Computed values

[r2SCAN+rVV10 shifted to the HSE06 gap] C12H13NO8 in No. 2: direct optical absorption onset E_onset at 1 μm⁻¹ = 4.35 eV, computed onset–gap separation (E_onset − E_gap) = 0.03 eV, direct optical absorption onset E_onset at 10 μm⁻¹ = 4.43 eV, 589 nm absorption coefficient due to k-conserving transitions = 0.00 per μm, photovoltaic efficiency limit of a 0.5 μm film from direct optical transitions = 0.0 %